Q: What does r2SCAN+rVV10 with HSE06 band edges give for Ptᵢ in In₄AsP₃ (P-43m) (ordered phase of the alloy) (remark: a lower state may be missing; spin-orbit coupling matters here, and is left out; less sure for a partly filled d or f shell)?
A: The charge-state transition level (+/0) referenced to the VBM is 0.35 eV and the charge-state transition level (+/0) under the CBM is 0.79 eV.

Task: estimate the RPBE on r2SCAN geometries result for Al in solid solution in ZrSi₂ (Cmcm) (chemical-potential range limited by precipitation of the pure elements or by vacancies forming spontaneously, without other compounds as competing phases) (remark: not checked against measurements).
Answer: equilibrium activation energy for diffusion by the interstitial mechanism, relative to its most stable site (Zr-rich limit) 4.73 eV and equilibrium activation energy for diffusion by the interstitial mechanism, relative to its most stable site (Si-rich limit) 3.90 eV

Task: estimate the LC-ωPBE-D3(BJ)/SMD//B3LYP-D4 with no outer waters result for the aqueous conversion of [Ce(C9H6NO)(H2O)6]²⁺ (square antiprismatic, doublet, ligand bound by 1 phenolic O and 1 ring N) to [Ce(C9H6NO)(H2O)8]²⁺ (tricapped trigonal prismatic, doublet, ligand bound by 1 phenolic O) (balanced by liquid water; ligand, in any protonation state: 8-hydroxyquinolinate) (remark: not checked against measurements).
Answer: Gibbs energy change under standard-state conditions at 25 °C 32.2 kJ mol⁻¹

Q: What does DFT-HSE06 give for Er on Pb's site in PbZrO3 (Pbam) (on the 4h site with 8 O neighbours at a mean 2.73 Å) (remark: the carriers may be the host's own; this method missed its lab check)?
A: The most positive thermodynamically stable charge state is 1 e.

Task: estimate the ωB97M-V/SMD//B3LYP-D4 result for the aqueous oxidation of the Si-C bond of Si(OSiH3)2(OH)-CH3 (a cluster model of a low-k organosilicate) by H2O2 with F⁻ (3 further explicit waters, etchant at 1 mol/L, its parts already together, multistep oxidation) (remark: this method missed its lab check; probably too high, as this functional overestimates saddles with a long O-O bond).
Answer: G(TS2) − G(separated reactants), C–O forming, Si–C breaking, O–O breaking, H transfer, 25 °C 162.5 kJ mol⁻¹

Task: estimate the DFT-HSE06 result for a Si vacancy with added 2 H near the interface of SiO2 on the polar faces of 4H-SiC (0.7 Å deep in 4H-SiC, interface 1, Si-face (0001) 4H-SiC/SiO₂) (remark: one site in one model; a broken-symmetry spin state; this method missed its lab check).
Answer: 0/-1 trap level above the valence band edge of 4H-SiC 1.27 eV

Task: estimate the r2SCAN with a full core hole result for an O atom (neighbours Ga at 1.92 Å (which has 4 O), In at 2.11 Å (5 O), In at 2.17 Å (5 O), In at 2.27 Å (6 O)) in non-crystalline In–Ga–Zn oxide with [In]:[Ga]:[Zn] = 2:1:1 (pristine structure from quench run 5, 1 eV line broadening, absolute energy scale set by the measured peak of ZnO) (remark: not checked against measurements; a learned potential made the glass).
Answer: O K-edge XAS peak cross-section (1st of 2 peaks) 1.25 Mb and absolute height of the 2nd of 2 peaks in the oxygen K-edge absorption spectrum 0.64 Mb

Q: What does DFT-r2SCAN give for an O atom (bonded to 2 In and 2 Ga; to 1 In and 2 Ga without the defect; 3.20 Å from the defect) at an O vacancy (charge 0; the missing O was bonded to 2 In and 2 Ga; nearest metals In at 1.8 Å, Ga at 1.8 Å, In at 2.1 Å, Ga at 2.3 Å and Ga at 3.7 Å) in amorphous In-Ga oxide (In:Ga = 2:1) (remark: not checked against measurements; a learned potential made the glass; with the core hole its sign may differ)?
A: The initial-state O 1s core-level binding energy shift relative to the O average in the defect-free film is -0.39 eV and the initial-state chemical shift of the O 1s XPS binding energy from the same atom's defect-free value is -0.34 eV.